First-principles data

KReO4 (space group I41/a), neutral K vacancy, 24-atom cell | HSE06 | theoretical maximum gap around the Fermi energy 4.744 eV | theoretical energy separation between the highest filled and lowest empty states 0.238 eV | net spin magnetization integrated over the cell 1 μB | max. atomic spin moment m$_s$ 0.228 μB
BaNi$_4$Ga$_6$ (space group P$\bar{6}$m2), V$_{Ni}^{×}$ (8-fold site), 33-atom cell, μ$_i$ = μ$_i$(pure element) | r2SCAN+rVV10 | E$_{form}$ 1.09 eV
Fr4RbBr5 (space group Immm), (010) surface, 10.9 Å film | optPBE-vdW | theoretical lowest direct band-gap energy E$_{dir}$ 3.655 eV
Hf2VC3 (space group P-3m1), (10-10) surface, 8.2 Å film | LDA (remark: doubtful: it includes the strain energy of another functional's geometry) | surface energy σ 3.21 J/m2
GdPdAl, (10-10) film, about 12 Å thick, with Y for the outermost Gd | PBEsol | nearest-neighbor distance averaged over all atoms 2.713 Å | thickness t measured between outermost atomic centres 10.82 Å | nearest-neighbour separation between a substitutional atom and the host film 2.782 Å
Rb$_2$PbZnF$_6$ (space group Fm$\bar{3}$m), O$_{F}$, 1/24 substitution | PBEsol+D3(BJ) | theoretical maximum gap around the Fermi energy 3.062 eV | theoretical energy separation between the highest filled and lowest empty states 0.000 eV
H$_4$Al$_2$Si$_2$O$_9$ (space group P1), freestanding sheet, number of layers: 2 | TASK (remark: doubtful) | ionization potential (IP) 8.75 eV
BeZn2Se3 (space group P3m1) | PBEsol | bulk modulus B 69 GPa